Calculated properties

DFT (LDA) run on tetragonal Ga2Y2Mg(100) surface in No. 127, 3.7 Å film finished: work function Φ = 3.33 eV
DFT-r2SCAN run on trigonal AlIn3N3P in No. 156, C incorporated on the N sublattice (next to 1 Al), 1 in 12 finished: average DOS within approximately ±0.4 eV of the Fermi level = 0.069 states/eV per atom